DFT results

CH₃NH₂ adsorbed on Si-terminated MnP-type RhSi(011) (axes b < a < c)
functional: RPBE//rev-vdW-DF2
remark: the same calculation in rev-vdW-DF2 missed its lab check on binding energies
ΔG_ads (harmonic approximation, 200 °C, 10 Pa): 0.45 eV
ΔG_ads (harmonic approximation, 300 °C, 10 Pa): 0.69 eV
ΔG_ads (harmonic approximation, 400 °C, 10 Pa): 0.94 eV

reaction Ti(N(CH3)2)2* + H* → Ti(N(CH3)2)* + HN(CH3)2* on N/Ti-terminated TiN(100)
functional: optB88-vdW//rev-vdW-DF2
remark: the same calculation in rev-vdW-DF2 missed its lab check; the saddle is only one stage's, and another may be higher; DFT didn't follow the whole path
ETS − EIS, with the reactants adsorbed separately as the initial state: 1.75 eV